Computed values

Crystal & Case & Theory & Remark & NQCC C_Q for ¹⁷O [MHz] & EFG asymmetry parameter η \\
\hline
amorphous InGaZnO4 quenched at 3 K/ps & O atom (bonded to 2 Ga and 1 Zn at 1.84 to 2.04 Å), pristine, quenched model 4 & DFT (r2SCAN) & such values missed their lab check; a learned potential made the glass & 5.17 & 0.18 \\